First-principles data

Pd3CoGeSi3 (Pm), -1% (001) biaxial strain by PET-MAD-S 1.6 (machine-learned potential) -> energy relative to the unstrained cell 2.080 meV/atom, mean in-plane stress, positive in tension -2.355 GPa
Sn4CdZnO6 (Cm), +1.5% (010) biaxial strain by PBE -> energy relative to the unstrained cell 2.232 meV/atom, mean in-plane stress, positive in tension 1.404 GPa